Computed values

Within GGA-PBEsol, Sb₃AlNAs₃ [No. 8] ((001) plane strained biaxially by -1.5%) (remark: without LO-TO splitting) is found to have a highest phonon wavenumber at q = 0 (without LO–TO splitting) of 664 cm⁻¹. Within GGA-PBEsol, CuCdInS3 [Cm] (remark: without LO-TO splitting) is found to have a highest phonon wavenumber at q = 0 (without LO–TO splitting) of 326 cm⁻¹. Within HSE, Ag2CdGeS3Se [Cm] is found to have an E_f of -0.43 eV/atom. Ti₂Sn₂Te₃SSe₄ [No. 1] was studied in MACE-MPA-0 (machine-learned potential), where its transverse wave speed c_T in a polycrystalline solid equals 1.221 km s⁻¹ and its Debye temperature from elastic constants equals 123.7 K. Within vdW-DF3-opt2, hafnium tungsten silicide (HfWSi) [No. 69] is found to have an E_f of -0.41 eV/atom. strontium magnesium telluride (Sr₄MgTe₅) [No. 139] was studied in r²SCAN, where its E_f equals -1.78 eV/atom. Bi₃SbGe₂O₁₀ [No. 1] was studied in r2SCAN+D3(BJ), where its orientationally averaged electronic relative permittivity ε_r,∞ equals 4.732 and its n_avg (long-wavelength limit, mean over directions) equals 2.175. Within r²SCAN, GaAl₂B₂N₅ [No. 160] ((0001) plane strained biaxially by -1.5%) is found to have a volume per atom of 8.6 Å³ per atom. Within r²SCAN, AlB₂P₂As [No. 119] is found to have a volume per atom of 15.1 Å³ per atom. WC-type NbN [P-6m2] was studied in OFR2, where its DOS within ~0.2 eV of E_F equals 0.105 states/eV per atom. Within GGA-PBEsol, TiTa2C3 [C2/m] is found to have a volume per atom of 10.6 Å³ per atom. BaGeP [No. 187] was studied in r2SCAN-L, where its calculated band gap E_g equals 0.00 eV.